DFT results

## SrHfIr2Al (I-4m2), (100) surface, 4.2 Å film
SevenNet-0 (machine-learned potential) results
E<sub>surf</sub>: 1.07 J/m2

## intermetallic FeCo<sub>8</sub> (#139), (100)-oriented surface, film thickness 11.1 Å
r2SCAN results
remark: doubtful: it includes the strain energy of another functional's geometry
E<sub>surf</sub>: 2.77 J/m2

## Hf4FeSi (P4/mcc), (110) surface, 9.0 Å film
mBEEF results
remark: doubtful: it includes the strain energy of another functional's geometry
E<sub>surf</sub>: 1.77 J/m2

## TaNb9 (P4/mmm), (101) surface, 12.8 Å film
PBEsol results
E<sub>surf</sub>: 2.66 J/m2

## intermetallic TiIr<sub>2</sub>In (#123), (110)-oriented surface, film thickness 4.2 Å
PBEsol results
E<sub>surf</sub>: 2.02 J/m2

## intermetallic In<sub>6</sub>Al<sub>7</sub> (#166), (10-11)-oriented surface, film thickness 14.3 Å
HSE06 results
remark: doubtful: it includes the strain energy of another functional's geometry
E<sub>surf</sub>: 0.62 J/m2

## MnAgAl2 (P4/mmm), (110) surface, 9.8 Å film
HSE06 results
remark: doubtful: it includes the strain energy of another functional's geometry
E<sub>surf</sub>: 1.18 J/m2

## CaAlSi (calcium aluminum silicide) (#109), (110)-oriented surface, film thickness 13.4 Å
MACE-MPA-0 (machine-learned potential) results
E<sub>surf</sub>: 0.79 J/m2

## Y<sub>2</sub>IrSi<sub>2</sub> (yttrium iridium silicide) (#127), (100)-oriented surface, film thickness 6.4 Å
SevenNet-0 (machine-learned potential) results
E<sub>surf</sub>: 1.08 J/m2

## intermetallic Zr<sub>3</sub>NiCu<sub>2</sub>Al<sub>3</sub> (#189), (10-10)-oriented surface, film thickness 5.6 Å
PBEsol results
E<sub>surf</sub>: 2.24 J/m2

## intermetallic PtAuAg<sub>2</sub> (#166), (11-20)-oriented surface, film thickness 4.2 Å
optB88-vdW results
remark: doubtful: it includes the strain energy of another functional's geometry
E<sub>surf</sub>: 1.58 J/m2

## intermetallic Ca<sub>2</sub>HfIr<sub>3</sub> (#194), (10-10)-oriented surface, film thickness 9.8 Å
PBEsol results
E<sub>surf</sub>: 1.52 J/m2

## AlBiO<sub>4</sub> (aluminum bismuth oxide) (#65), (100)-oriented surface, film thickness 13.0 Å
MACE-MPA-0 (machine-learned potential) results
E<sub>surf</sub>: 1.00 J/m2

## AgNiO<sub>2</sub> (silver nickel oxide) (#15), (001)-oriented surface, film thickness 5.0 Å
PET-OMat-S (machine-learned potential) results
E<sub>surf</sub>: 0.52 J/m2

## intermetallic Ag<sub>4</sub>Al<sub>5</sub> (#2), (010)-oriented surface, film thickness 8.5 Å
PBEsol results
E<sub>surf</sub>: 1.04 J/m2

## intermetallic CoNi<sub>2</sub> (#164), (0001)-oriented surface, film thickness 12.0 Å
WC results
E<sub>surf</sub>: 2.46 J/m2